DFT results

At the r2SCAN meta-GGA level, antiperovskite TlSm$_{3}$C shows a compression modulus of 74 GPa.
At the r2SCAN meta-GGA level, Ti$_{2}$Mg (I4/mmm) shows an absorptive part of the interband relative permittivity at 0.5 eV of 35, an absorptive part of the interband relative permittivity at 0.75 eV of 40, an absorptive part of the interband relative permittivity at 1 eV of 43, an absorptive part of the interband relative permittivity at 1.25 eV of 36, an absorptive part of the interband relative permittivity at 1.5 eV of 32 and an absorptive part of the interband relative permittivity at 2 eV of 25.